| Crystal | Symmetry | Case | Theory | Result |
|---|---|---|---|---|
| Ni$_3$NbTa | P4mm | - | PBEsol | formation energy -0.26 eV per atom |
| AgAlGeO4 | I-4 | I-4 order with 33% unlike pairs | PBEsol | V/N 14.2 Å^3/atom |
| pyrite PtN$_2$ | - | - | PET-OMat-S (machine-learned potential) | V/N 9.5 Å^3/atom |
| PdNiCo$_2$ | P2$_1$/m | at the lattice parameters of Co$_2$NiCu | PBEsol+DMFT | largest paramagnetic-state d-shell local moment at long times 0.880 Bohr magnetons; largest unscreened (instantaneous) d-shell local moment 1.645 Bohr magnetons; quasiparticle mass enhancement 2.225 |